{"compound": "Si–O scission in Si(OH)F₂-OH by HF(aq)", "system": "3 further explicit waters, etchant at 1 mol/L, associative path", "method": "DLPNO-CCSD(T)/CBS//B3LYP-D4 plus ωB97M-V/SMD solvation", "remark": "this method missed its lab check; the change with temperature is unreliable", "log10 of the reaction rate per bond in 1/s from the Eyring equation at 80 °C with 1 M etchant": 5.6}
{"compound": "aqueous cleavage of the Si-N bond of Si(NH2)3-NH2 (a cluster model of silicon nitride) by H2O2 (keeping its O-O bond)", "system": "3 further explicit waters, etchant at 1 mol/L, associative path", "method": "r2SCAN-D4/SMD//B3LYP-D4", "remark": "this method missed its lab check; the change with temperature is unreliable; ωB97M-V's Si-N barriers are far below those from measured etch rates", "log10 of the reaction rate per bond in 1/s from the Eyring equation at 80 °C with 1 M etchant": 5.4}
{"compound": "Ge-Sn bond breaking by H2O in the water-solvated GeH₃-SnH₃ cluster model of GeSn", "system": "3 further explicit waters, in pure water, direct path with no adduct", "method": "r2SCAN-D4/SMD//B3LYP-D4", "remark": "this method missed its lab check; the change with temperature is unreliable", "log10(k_Eyring/s⁻¹) per bond at 80 °C in pure water": -7.3, "log10(k_Eyring/s⁻¹) per bond at 160 °C in pure water": -4.8}
{"compound": "cleavage of the In–Sb bond by HF in water for the InCl₂(H₂O)-SbH₂ cluster model of InSb", "system": "3 further explicit waters, etchant at 1 mol/L, a path on which the metal first binds the new group", "method": "r2SCAN-D4/SMD//B3LYP-D4", "remark": "this method missed its lab check; the change with temperature is unreliable; the metal has fewer neighbors than in many solids, so may react far more easily than its film; the metal may hold too few waters; ωB97M-V's barriers on metals are below measured ones", "log10 of the reaction rate per bond in 1/s from the Eyring equation at 80 °C with 1 M etchant": -2.4}
{"compound": "aqueous Hf–N bond cleavage by H₂O₂ (O–O bond intact) in the Hf(OH)₃-NHHf(OH)₃ cluster model of an oxidized hafnium nitride surface", "system": "3 further explicit waters, etchant at 1 mol/L, a path on which the metal first binds the new group", "method": "r2SCAN-D4/SMD//B3LYP-D4", "remark": "this method missed its lab check; the change with temperature is unreliable; the metal has fewer neighbors than in many solids, so may react far more easily than its film; the metal may hold too few waters; ωB97M-V's barriers on metals are below measured ones; forms with a further bridge, which can be much lower, were left out", "log10 of the reaction rate per bond in 1/s from the Eyring equation at 80 °C with 1 M etchant": 3.8}
{"compound": "acid-assisted hydrolytic rupture of the Si–Br bond in SiH₂(SiH₃)–Br (a cluster mimicking halogen-etched silicon) by the H₃O⁺ ion in aqueous media", "system": "3 further explicit waters, etchant at 1 mol/L, associative path", "method": "r2SCAN-D4/SMD//B3LYP-D4", "remark": "this method missed its lab check; the change with temperature is unreliable; rough, as its top isn't a saddle; probably too high, as the hydronium must stay beside the bond", "log10 of the reaction rate per bond in 1/s from the Eyring equation at 80 °C with 1 M etchant": 3.3, "log10 of the reaction rate per bond in 1/s from the Eyring equation at 160 °C with 1 M etchant": 3.5}
{"compound": "Si–O bond scission in aqueous Si(OSiH₃)(OH)₂-OSiH₃, a molecular model of SiO₂, by H2O with the aid of HF", "system": "3 further explicit waters, etchant at 1 mol/L, associative path", "method": "ωB97M-V/C-PCM//B3LYP-D4", "remark": "this method missed its lab check; the change with temperature is unreliable", "log10 of the reaction rate per bond in 1/s from the Eyring equation at 80 °C with 1 M etchant": -3.6}
{"compound": "HF-aided reaction of liquid water with Si(SiH₃)₃-F (a cluster model of silicon after a halogen etch) that breaks the Si-F bond", "system": "3 further explicit waters, etchant at 1 mol/L, associative path", "method": "DLPNO-CCSD(T)/CBS//B3LYP-D4 plus ωB97M-V/SMD solvation", "remark": "this method missed its lab check; the change with temperature is unreliable", "log10 of the reaction rate per bond in 1/s from the Eyring equation at 80 °C with 1 M etchant": -1.8}